Crystal	Space group	Case	Theory	Remark	Result
unmodified tantalum (110)	-	ordered monolayer of the carboxylic acid C12H22O2 (R-COOH → RCOO* + ½ H2, R = undec-10-enyl), 5.21 molecules per nm², 2 per cell	BEEF-vdW on rev-vdW-DF2 geometries	this kind of calculation missed its lab check; such changes were mostly too negative; a carboxylate has bent over, and binds through its carbon too	change in work function after coating (Δφ) -0.87 eV
hydroxylated wurtzite ZnO(0001) surface with 5.6 OH per nm² in bridge sites	-	C atom (bonded to 2 H and C, and to Zn of the surface) of intact adsorbed C2H4, coverage 0.92 per nm²	r2SCAN on r2SCAN+rVV10 geometries	the slab has an unscreened polarization field; a bond of the surface opens	initial-state Bader charge of C (no core hole) -0.26 e; QTAIM charge of C in the presence of the core hole, including the hole's charge -1.12 e; Bader electrons gained by the adsorbate upon core-hole creation (overestimates the charge transfer) 0.43
B-O bond-breaking reaction of water with the borosilicate glass model B(OH)2-OSi(OH)3 in aqueous solution	-	6 further explicit waters, in pure water, associative path	ωB97M-V/SMD//B3LYP-D4	this method missed its lab check	G(product complex) − G(separated reactants) at 25 °C 9.7 kJ/mol
aqueous reaction between the OH⁻ anion and Si(OH)3-F that breaks the Si–F bond	-	6 further explicit waters, etchant at 1 mol/L, associative path	ωB97M-V/SMD//B3LYP-D4	this method missed its lab check	electronic energy change on forming the reactant complex from the isolated reactants -101.1 kJ/mol; electronic energy of the first transition structure (Si–O formation accompanied by H transfer) measured from the reactants at infinite separation -45.5 kJ/mol; electronic energy change on forming the intermediate adduct from the isolated reactants -107.0 kJ/mol; electronic energy of the second saddle point (Si-F breaking) relative to the separated-reactant asymptote -80.2 kJ/mol; ΔE_elec of the product complex vs. separated reactants -113.4 kJ/mol
(0001)-oriented beta-Si3N4 with surface concentrations of 6.0 NH2/nm2 and 6.0 NH/nm2	-	reaction Ta-N-H* + TiCl4 → Ta-N-TiCl3* + HCl (next cycle's ligand exchange; following N-H* + TaCl5 → N-TaCl4* + HCl and then N-TaCl4* + NH3 → N-TaCl3(NH2)* + HCl and then N-TaCl3(NH2)* + NH3 → N-TaCl2(NH2)2* + HCl and then N-TaCl2(NH2)2* + NH3 → N-TaCl(NH2)3* + HCl and then N-TaCl(NH2)3* + NH3 → N-Ta(NH2)4* + HCl; the grafted Ta is bonded to one NH of the surface), 1.50 nm² cell	rev-vdW-DF2//r2SCAN+rVV10	not checked against measurements	reaction energy from separated reactants to separated products -0.35 eV; reaction energy from isolated reactants to adsorbed products (before desorption) -0.72 eV; desorption energy of the gas-phase product 0.38 eV
bond-breaking step HCOOH* → HCO* + OH* on Rh(111) with a pre-adsorbed (Cp) layer of 1.3 nm⁻²	-	1.57 nm² cell	optB88-vdW//rev-vdW-DF2	the same calculation in rev-vdW-DF2 missed its lab check on clean surfaces' barriers	energy barrier for the surface reaction from the adsorbed initial state 0.26 eV; Ea,rev (from separately adsorbed products) 0.43 eV
HfC	Fm-3m	interstitial Ni	r²SCAN	-	net Bader charge of nickel -0.04 e; magnetic moment on the Ni atom 0 μB; relaxation volume 15.3 Å³; nearest Ni–C separation 2.02 angstrom; nearest Ni–Hf separation 2.27 angstrom
amorphous indium gallium oxide with an atomic In:Ga ratio of 1:2	-	Ga atom (bonded to 5 O; 2.89 Å from the defect) at interstitial H (charge +1; as a hydroxyl; nearest metals Ga at 2.5 Å, Ga at 2.6 Å, Ga at 2.8 Å, Ga at 2.9 Å and In at 3.1 Å)	HSE06 on r2SCAN geometries	such values missed their lab check; a learned potential made the glass; includes a lasting rearrangement of the glass	nuclear quadrupole coupling constant C_Q of ⁷¹Ga 11.6 MHz
the gas-phase dissociation CoH(cod) → CoH + cod	-	cod: 1,5-cyclooctadiene	r2SCAN-D4//ωB97X-D3(BJ)	not checked against measurements; a ground state's spin is unsure	dissociation energy at 0 K 2.07 eV
solid Ru(C15H19)2 (C15H19 has SMILES CC(C)c1c[c-](C(C)C)c2ccccc12)	-	molecular crystal, space group P21/c, 4 formula units per primitive cell, hypothetical packing copied from the Fe analogue	PBE0-D4//rev-vdW-DF2	the same calculation in rev-vdW-DF2 missed its lab check on differences between like compounds	sublimation energy excluding zero-point and thermal contributions 124.3 kJ/mol; molar enthalpy of sublimation at T = 298 K, taken as the electronic sublimation energy minus 2RT 119.3 kJ/mol; dispersion component (D4) of the static energy of sublimation 156.2 kJ/mol
α-cristobalite SiO2(101) slab bearing 4.9 single silanols (≡Si-OH) per square nanometer of surface	-	band of the antisymmetric Si-C stretch of CH3 bonded to Si (mixed with the motion of the slab's own bonds; rock of CH3 bonded to Si; 2 modes per cell) at the reacting site before the step O-SiMe3* + ZrCl4 → O-ZrCl3* + SiMe3Cl (earlier: SiMe3(NMe2) binds at O-H and loses NMe2 as HNMe2), 1.6 nm² cell	r2SCAN+rVV10	less sure, as it couples to atoms that were held	assigned motion's contribution to the vibrational band 27 %
hydroxylated α-Al2O3(1-102), with 4.1 terminal OH and 4.1 bridging OH per nm²	-	C atom (in CH3; bonded to 3 H, and to Al of the surface) of reacted AlMe3 (split into C2H6Al (on Al and O) and CH3 (on Al)), coverage 0.82 per nm²	HSE06 ΔSCF on r2SCAN+rVV10 geometries	its lab check passed, but had no case like this; other products may be lower	C 1s core-level binding energy (CLBE, from the surface's pre-adsorption vacuum level, aligned to one measured peak) 287.55 eV
amorphous multicomponent oxide with In, Ga and Zn cations in a mole ratio of 1:1:4	-	Zn atom (bonded to 4 O; 3.47 Å from the defect) at an O vacancy with one H 4.2 Å away (charge -1; as H on metal; the missing O was bonded to 1 In and 3 Zn; the metals nearest to the vacant site are Ga at 1.5 Å, In at 1.8 Å, Zn at 2.5 Å, Zn at 2.6 Å and Zn at 3.3 Å)	r²SCAN	such values missed their lab check; a learned potential made the glass; metals trap two of the electrons, and in HSE06 such forms are almost never as stable as charge +1; the sign means little, as η is near 1	nuclear quadrupole coupling constant C_Q of ⁶⁷Zn 17.1 MHz; quadrupolar asymmetry parameter ηQ 0.92
gaseous SiMe3(tBu)	-	name: (tert-butyl)trimethylsilane	binary-encounter-Bethe (BEB) theory on G0W0 levels//ωB97X-D3(BJ)	not checked against measurements	E(σ_max) for electron-impact ionization 70 eV
gas-phase ion-pair formation e⁻ + WO2(OMe)2 → WO2(OMe)⁻ + OCH3⁺ (rearranged) + e⁻	-	-	CCSD(T)//ωB97X-D3(BJ)	not checked against measurements	thermodynamic threshold (T = 0 K) 9.68 eV
monolayer of MoS2 to which 2.9 F per nm² have been added	-	recoil ejection of F from the surface, kick along the outward normal to the F atom, which has 1 F-Mo bond to the surface and is outermost, 1.40 nm² cell at 0 K	HSE06 on r2SCAN geometries	not checked against measurements	E_removal (neutral F to infinite separation, unrelaxed) 4.39 eV